Computed values

compound; case; functional; remark; activation energy from the adsorbed state [eV]; E_TS (relative to separated reactants) [eV]; back-reaction barrier [eV]
α-cristobalite SiO2(101) with 4.9 OCH3 per nm²; etch step (*O)3Si(OCH3) + H2O(g) → (*O)2Si(OCH3)(OH) + *OH (H2O breaking the Si-O back bond), 1.63 nm² cell; RPBE//r2SCAN+rVV10; r2SCAN+rVV10 missed its lab check on barriers; 1.72; 1.75; 1.09